Ce3O4Br (space group Cmcm, no. 63)
functional: r2SCAN+U
electron density of states mass: 0.77 m_e
effective density of conduction states at 300 K: 1.7e+19 per cm³
distance to the next conduction band of its spin: 0.06 eV
distance to the conduction bottom of the other spin: 0.28 eV
hole mass: 19 m_e
hole density of states mass: 11 m_e